(110)-oriented orthorhombic W2TaHfSi2 surface (Fmm2), film thickness 6.5 Å
functional: HSE06
density of states within about 0.2 eV of the Fermi level: 0.421 states/eV per atom